## ZnCl2, ultrathin sheet, strained +0.75% along both in-plane axes
HSEsol results
conduction band minimum below the vacuum level: 2.66 eV

## TiS2, sheet, +2% biaxial strain in its plane
DFT-r2SCAN results
conduction band minimum below the vacuum level: 5.73 eV

## ordered MoSSe0.5Te0.5, ultrathin sheet
HSEsol results
remark: doubtful
conduction band minimum below the vacuum level: 4.37 eV

## GeBiSbTe4, ultrathin sheet
sX-LDA results
remark: doubtful
conduction band minimum below the vacuum level: 5.23 eV

## BiSbTe3, ultrathin sheet, +4% uniaxial strain along the shortest lattice vector
DFT (LDA) results
conduction band minimum below the vacuum level: 4.85 eV

## InSe, ultrathin sheet, +1.6% uniaxial strain along the shortest lattice vector
vdW-DF-C09 results
conduction band minimum below the vacuum level: 4.42 eV

## ordered SnSe0.5Te0.5, ultrathin sheet, strained +2.4% along both in-plane axes
DFT (LDA) results
conduction band minimum below the vacuum level: 4.03 eV

## Sb2S3, sheet
DFT (LDA) results
conduction band minimum below the vacuum level: 4.42 eV